Calculated properties

At the r2SCAN+U level, goldmanite (Ca3V2Si3O12) shows a computed smallest valence-to-conduction band separation at the same k-point of 1.35 eV.